Simulation summary

Within DFT (r2SCAN), Y2CoNiB2N2 (#115) is found to have a nearest neighbours (B–N) of 1.49 Å, a nearest neighbours (Co–B) of 2.08 Å, a nearest neighbours (Ni–B) of 2.08 Å and a nearest neighbours (Y–N) of 2.36 Å.